{"formula": "a free-standing (110) film of 8 cation layers cut from tetragonal (P42/nmc) Hf0.5Zr0.5O2", "case": "indexed on a 3.6 × 3.6 × 5.2 Å cell, Hf and Zr in alternate planes, with 2 × (O replaced by 2 F) on each face per 26 Å² cell", "xc": "r2SCAN+rVV10", "remark": "not checked against measurements; it may have no barrier to the lower form; only metastable", "cation interlayer distance d_7,8, counted from the higher-vacuum-level face [Å]": 2.670}
{"formula": "Al(111) with 3.6 F/nm² on the terrace", "case": "etch step *AlF2 + *F → AlF3(g) (the Al is an adatom, and takes F from the terrace), 1.10 nm² slab cell", "xc": "rev-vdW-DF2//r2SCAN+rVV10", "remark": "not checked against measurements; a higher saddle may lie on the way", "activation energy barrier [eV]": -0.05, "activation energy of the reverse reaction, measured from the adsorbed products [eV]": 0.40, "overall activation energy with desorption included, taken as the largest climb from any state to a later one [eV]": 1.04}
{"formula": "hexagonal C1 Si1", "sg": "P63mc", "case": "(0001) cleavage through a layer of interstitial H, 4H stacking, 2 H per primitive (1×1) surface cell (24.4 per nm²), neutral supercell, separated between atomic planes initially 1.89 Å apart, one half ending in Si and the other in C", "xc": "DFT (r2SCAN)", "remark": "the guests by themselves already part the crystal; on a k-mesh that may miss the band edges", "theoretical Eg (rigid opening δ = 2.2 Å) [eV]": 2.82}
{"formula": "a-In-Ga-O (cation ratio In:Ga = 3:1)", "case": "In atom (neighbours O at 2.04, 2.13, 2.13, 2.16 and 2.20 Å; nearest metal Ga at 3.20 Å; 3.71 Å from the defect) at interstitial H (charge +1; as a hydroxyl; nearest metals In at 2.6 Å, In at 2.7 Å, In at 2.8 Å, Ga at 2.9 Å and In at 3.5 Å)", "xc": "DFT (r2SCAN)", "remark": "not checked against measurements; a learned potential made the glass; without the cell's charged background, about 0.2 eV higher per unit of positive charge; with the core hole its sign may differ", "initial-state chemical shift of the In 1s binding energy from its mean in the defect-free film [eV]": -0.05, "initial-state contribution to the In 1s binding energy shift, referenced to the same atom with no defect present [eV]": 0.42}
{"formula": "the reaction Si3H8* → SiH3SiH2* + SiH3* on Si-terminated hexagonal MoSi2(10-11)", "xc": "rev-vdW-DF2", "remark": "not checked against measurements; a bond is so stretched that an adsorbate may be little more than its pieces", "ΔE of reaction with adsorbates at infinite separation [eV]": -1.42}
{"formula": "gas-phase reaction SnF2(OH)2 → SnF(OH)2 + F", "xc": "r2SCAN-D4//PBE0-D3(BJ)", "bond dissociation enthalpy at 298 K [kJ mol⁻¹]": 451.8}
{"formula": "gaseous (CF3)2C=CH2", "case": "name: hexafluoroisobutene", "xc": "ωB97X-D3(BJ)", "zero-point vibrational energy [eV]": 1.721}
{"formula": "interstitial hydrogen in amorphous indium zinc oxide (In:Zn = 1:5)", "case": "q = +1, O–H group with O–Zn = 2.06, 2.07, 2.09 Å and H···O = 2.47 Å to the next O", "xc": "DFT (r2SCAN)", "remark": "a learned potential made the glass; this method's wavenumbers just missed their lab check", "calculated harmonic O-H stretch frequency [cm-1]": 3668, "length of the O–H bond [Å]": 0.970, "Bader charge of the hydrogen atom [e]": 0.56}
{"formula": "cubic Hf1 N1", "sg": "Fm-3m", "case": "γ-line for a rigid shift of 1/2[110] on the (001) plane", "xc": "LDA on r2SCAN geometries", "remark": "not checked against measurements", "unstable stacking fault energy γ_usf with in-plane relaxation also allowed [mJ/m²]": 2755}
{"formula": "tBuOH adsorbed on bare anatase TiO2(101)", "case": "undissociated, 0.86 molecules/nm²", "xc": "rev-vdW-DF2//r2SCAN+rVV10", "energy of adsorption, negative when adsorption is favorable [eV]": -1.10}
{"formula": "zinc-blende SiC (3C, F-43m) containing 7.6×10²⁰ Bi atoms/cm³ in place of 1.56% of the Si atoms", "case": "neutral dopants in a periodic supercell, undoped r2SCAN lattice parameters, without SOC", "xc": "DFT (r2SCAN)", "remark": "not checked against measurements", "EF relative to the CB edge (undoped host, rigid bands, equal number of added electrons) [eV]": 0.421, "density of states at EF with the host bands unperturbed and EF shifted to give the same electron concentration [per eV per cm³]": 2.9e+21}
{"formula": "amorphous phase of Co20Al80", "case": "quenched from the liquid, stationary atoms", "xc": "PBEsol + Kubo-Greenwood", "remark": "the same calculation in r2SCAN missed its lab check on glasses; a learned potential made the glass", "residual resistivity ρ0 [uOhm cm]": 129}
{"formula": "dehydrated surface of amorphous SiO2 bearing strained, exposed Si centers and 1.4 free OH groups per square nanometer", "case": "reaction [C6H5N]H* + HfCl4 → [C6H5N]HfCl3* + HCl at a full inhibitor layer of aniline (bound by aniline → C6H6N* + H*; 1.4 per nm²), less one molecule per cell,, in-plane cell area 1.45 nm²", "xc": "optB88-vdW//r2SCAN+rVV10", "remark": "not checked against measurements; one patch of a glass that a learned potential made; the slab has a lower form", "final-state energy with products adsorbed, relative to reactants at infinite separation [eV]": -0.12, "ΔE_rxn (separated reactants → separated products) [eV]": 0.35}
{"formula": "tetragonal Cd1 Ge2 Y2", "sg": "P4/mbm", "case": "structure optimized with r2SCAN", "xc": "HSE06 + Boltzmann transport with a constant mean free path", "remark": "the same calculation in r2SCAN missed its lab check; a component's sign depends on the scattering that is assumed", "ordinary Hall coefficient R0 at 295 K in a weak field parallel to a (negative for electron-like carriers) [×10⁻¹⁰ m³/C]": -2.37, "normal Hall coefficient at 295 K in a weak magnetic field parallel to c (negative for n-type conduction) [×10⁻¹⁰ m³/C]": 22.0, "295 K ordinary Hall coeff. (low field, avg. over directions, − for electrons, + for holes) [×10⁻¹⁰ m³/C]": 5.75}
{"formula": "amorphous In-Ga-Zn oxide (In:Ga:Zn = 1:1:4)", "case": "O atom (bonded to 1 In, 1 Ga and 1 Zn; 3.22 Å from the defect) at interstitial H (charge +1; as a hydroxyl; nearest metals Zn at 2.5 Å, Zn at 2.5 Å, In at 2.6 Å, Zn at 2.7 Å and In at 2.7 Å)", "xc": "DFT (r2SCAN)", "remark": "not checked against measurements; a learned potential made the glass; includes a lasting rearrangement of the glass; without the cell's charged background, about 0.2 eV higher per unit of positive charge; with the core hole its sign may differ", "initial-state chemical shift of the O 1s binding energy from its mean in the defect-free film [eV]": 0.15, "initial-state contribution to the O 1s binding energy shift, referenced to the same atom with no defect present [eV]": 0.11}
{"formula": "CsCl-type NiAl Σ3 (112)[1-10] symmetric tilt boundary with Ni replacing Al", "case": "solute coverage 2.49 atoms/nm²", "xc": "DFT (r2SCAN)", "smallest distance between an nickel atom and any aluminum atom [Å]": 2.37, "shortest Ni-Ni contact [Å]": 2.48, "expansion normal to the boundary relative to the clean boundary [Å]": -0.06}